Calculated properties

When a Zn atom (bonded to 4 O; 3.65 Å from the defect) at interstitial H (charge +1; as a hydroxyl; nearest metals Zn at 2.4 Å, Zn at 2.4 Å, Zn at 2.5 Å, Zn at 2.6 Å and Zn at 2.8 Å) in amorphous Ga-Zn oxide (Ga:Zn = 1:5) is calculated with LAK on r²SCAN geometries (remark: such values missed their lab check; a learned potential made the glass; includes a lasting rearrangement of the glass), the ⁶⁷Zn quadrupole coupling C_Q (eQV_zz/h) is -11.1 MHz.

We ran r²SCAN on r²SCAN+rVV10 geometries on a surface Ga atom (bonded to 3 As, and to N of the adsorbate; 0.6 Å below the adsorbate-free surface's top heavy atom) beside intact adsorbed NH3 on clean (110)-oriented In0.5Ga0.5As surface (θ = 0.69 nm⁻²) (remark: the alloy is an ordered stand-in) and found that its initial-state Bader charge of Ga (no core hole) is 0.84 e and its Bader charge of Ga with the core hole (hole charge included) is 0.79 e.

When MeOH adsorbed on hydroxylated monoclinic ZrO2(-111), with 2.3 terminal OH, 2.3 bridging OH and 2.3 H2O per nm² (molecular adsorbate, areal density 0.75 nm⁻²) is calculated with ωB97M-V//r²SCAN+rVV10 (remark: not checked against measurements), the energy of adsorption, negative when adsorption is favorable is -1.18 eV.

We ran harmonic transition-state theory on r²SCAN+rVV10//rev-vdW-DF2 on the reaction MoCp(CO)2(NO)* → MoCp(CO)2* + NO* on Mo(110) precovered with 11.4 O per nm² (1.75 nm² surface supercell) (remark: the same calculation in rev-vdW-DF2 missed its lab check on clean surfaces' barriers; the layer rearranges into a higher form than its reference, and a lower one may exist; the layer has a lower arrangement that the search missed; may be too fast, as any rise to the separated fragments isn't counted) and found that its log10(k1/s⁻¹), forward step, T = 200 °C is 4.0, its log10(k1/s⁻¹), forward step, T = 300 °C is 5.7 and its log10(k1/s⁻¹), forward step, T = 400 °C is 6.8.

We ran RPBE//rev-vdW-DF2 on the elementary step *PF → *F + *P on the Co/Si-terminated (110) surface of CoSi2 (remark: not checked against measurements) and found that its reaction energy relative to isolated adsorbed species, without coadsorbate interactions is -1.27 eV.

We ran r²SCAN+rVV10 on the etch reaction CuCl(s) + TMEDA(g) → CuCl(TMEDA)(g) (TMEDA = tetramethylethylenediamine) of bulk CuCl [F-43m] and found that its overall reaction energy per atom removed is 0.28 eV.

We ran r²SCAN+rVV10 on a shorted capacitor of polar (Pca21) ZrO2 (001) between Ti-ended TiN(111) electrodes (8 cation planes thick, rock-salt TiN strained to fit the film, abrupt single-domain model, polarization counted from cubic fluorite, with 1/2 N added for each outermost cation at its top interface, polarized toward the top interface, at the interface that the polarization points away from) (remark: not checked against measurements) and found that its O(film)–Ti(electrode) contacts per unit interface area is 22.5 per nm², its minimum distance between O in the film and Ti in the electrode is 2.08 Å, its avg. contact length, film O to electrode Ti is 2.15 Å, its Zr(film)–Ti(electrode) contacts per unit interface area is 25.0 per nm², its minimum distance between Zr in the film and Ti in the electrode is 2.90 Å and its avg. contact length, film Zr to electrode Ti is 3.43 Å.

We ran RPBE//r²SCAN+rVV10 on the reaction O-H* + (O)2Ta(NMe2)3* → (O)3Ta(NMe2)2* + HNMe2 (later ligand exchange; following O-H* + Ta(NMe2)5 → O-Ta(NMe2)4* + HNMe2 and then O-H* + O-Ta(NMe2)4* → (O)2Ta(NMe2)3* + HNMe2; the grafted Ta is bonded to two O and one OH of the surface) on α-Al2O3(0001) bearing 15.3 bridging OH per nm² (hydroxylated) (1.37 nm² surface cell) (remark: not checked against measurements) and found that its E(separated products) − E(initial state) is 0.56 eV, its best-site reaction energy to the separated products is -1.27 eV, its energy change to the adsorbed products, before desorption is 0.39 eV and its E_des of the gas-phase product is 0.17 eV.

When the Li_i defect in As2Se3 [C2/m, #12] is calculated with r²SCAN+rVV10, the net atomic charge of Li from Bader analysis, defect charge state +1 is 0.89 e.

When a Sn atom (in C6H18N3Sn; bonded to 3 N, and to O of the surface) of the adsorbed product of the step O-H* + Sn(NMe2)4 → O-Sn(NMe2)3* + HNMe2 on Si(100)-(2×1) with every dimer capped by one OH and one H, the OH groups aligned on one side of the row (θ = 0.85 nm⁻²) is calculated with r²SCAN+rVV10 (remark: the surface is metastable, as it has a lower form; the product may have lower forms), the smallest bond length d(Sn–N) is 2.00 Å, the largest bonded Sn–N distance is 2.07 Å, the Sn–O bond length to the surface is 1.96 Å and the height relative to the topmost heavy atom of the surface before adsorption is 1.8 Å.

When WF6* on Si-terminated tetragonal WSi2(112) with F* preadsorbed at 14.5 nm⁻² (1.24 nm² surface supercell) is calculated with rev-vdW-DF2 (remark: this method missed its lab check on clean surfaces; the surface itself rearranges; the layer rearranges into a lower form than its reference; may include a further rebuilding of the surface; it binds differently on the clean surface), the ΔE_ads relative to the clean surface (positive = weaker adsorption) is 0.59 eV.

We ran DFT (r2SCAN) on V_Al-Ca_Al in wurtzite AlN [P63mc, #186] (μ_tot(q = +1) = 1 μB, μ_tot(q = 0) = 0 μB) (remark: the same atoms are lower as another defect; such barriers missed their lab check, and real ones can be far lower) and found that its classical barrier for hole capture at charge state 0 (configuration-coordinate diagram) is 0.09 eV and its ΔEb for h⁺ capture (Marcus), initial charge state 0 is 0.06 eV.

We ran DFT (r2SCAN) on F-43m AlSb with [O_Sb] = 1.1×10²¹ cm⁻³ (6.25% of Sb sites) (ordered array of neutral impurities with 3m local symmetry, at the pure host's r2SCAN+rVV10 lattice parameters) (remark: not checked against measurements) and found that its average O nearest-neighbor distance is 2.307 Å, its d_min(O–NN) is 1.923 Å, its length of the longest bond between oxygen and its nearest neighbours is 3.458 Å, its off-centre displacement of oxygen is 0.74 Å, its total magnetization per dopant atom is 0.94 Bohr magnetons and its average nearest-neighbor distance of the replaced atom in the undoped crystal is 2.667 Å.

When vacancy-mediated migration of Sc in hafnium nitride (HfN) [Fm-3m, #225] (occupying the Hf lattice site, associated with a missing Hf atom) is calculated with DFT (r2SCAN), the net atomic charge of Sc from Bader analysis, lowest-energy state is 1.73 e, the local magnetic moment on Sc in the most stable configuration is 0 Bohr magnetons, the ground-state relaxation volume is -3.5 Å^3 and the nearest scandium-nitrogen separation in the lowest-energy state is 2.26 Å.

When Rh(C2H4)Cp adsorbed on Rh(100) is calculated with r²SCAN+rVV10//rev-vdW-DF2 (remark: the same calculation in rev-vdW-DF2 missed its lab check; a bond is so stretched that an adsorbate may be little more than its pieces; a pose with a barely broken bond is lower; some starts fell apart, so it may be short-lived), the formation energy with Rh(s), CH4(g) and H2(g) as reference states is 5.47 eV.

When an O atom (bonded to 4 In at 2.08 to 2.47 Å) in a-In–Ga–Zn–O with cation ratio In:Ga:Zn = 4:1:1 (quenched, defect-free, sample ID 7) is calculated with r²SCAN with semicore states (remark: such values missed their lab check; a learned potential made the glass), the NQCC C_Q for ¹⁷O is -2.46 MHz.